[hybrid DFT (HSE06)] ScHgRbF6 (P312, #149), under uniaxial strain of +1.2% in the [11-20] direction: calculated bandgap = 5.40 eV
[r2SCAN+D3(BJ)] WNa2O2F4 (C2/m, #12): calculated bandgap = 2.95 eV
[hybrid DFT (HSE06)] CdPbSSe (P3m1, #156): calculated bandgap = 2.02 eV
[BEEF-vdW] Na2AgScCl6 (R-3): calculated bandgap = 3.12 eV
[DFT (r2SCAN)] ordered Mg0.25Hg0.75Te (Amm2, #38) (remark: doubtful: the gap is so narrow that the bands may be crossed or inverted): calculated bandgap = 0.12 eV
[GW (G0W0 from PBE)] potassium azide (R-3m, #166): calculated bandgap = 6.86 eV
[HSEsol] Al3As2Sb (I-4m2, #119), at a pressure of 4 GPa: calculated bandgap = 1.58 eV
[r2SCAN+SOC] SnV2 (I4/mmm, #139), -1% isotropic strain within the (100) plane: calculated bandgap = 0.00 eV
[DFT (r2SCAN)] In6ZnSiN8 (P-42m, #111): calculated bandgap = 0.22 eV
[r2SCAN+D3(BJ)] Al2InPAs2 (P3m1, #156), under uniaxial strain of +2% in the [0001] direction: calculated bandgap = 1.20 eV
[hybrid DFT (HSE06)] TiBaLi2O4 (I-42m, #121): calculated bandgap = 6.08 eV
[revTPSS] Fe5Ge (P-3m1, #164): calculated bandgap = 0.00 eV
[rVV10] PbWS4 (P1): calculated bandgap = 0.00 eV
[DFT (r2SCAN)] AlMoNbW (P4mm, #99): calculated bandgap = 0.00 eV
[HSE12] CdPb3SSe3 (Imm2, #44), -0.5% isotropic strain within the (001) plane: calculated bandgap = 1.48 eV
[hybrid DFT (HSE06)] AlPdMg4 (I422, #97): calculated bandgap = 0.00 eV